First-principles data

A neutral vacant lithium site (site 3 of 6) in hexagonal Li11Mg in P-6m2, hexagonal (supercell size: 48 atoms, chemical potential limit: Li-rich) was studied in WC (remark: doubtful: it includes the strain energy of another functional's geometry), where its formation energy equals 0.6 eV.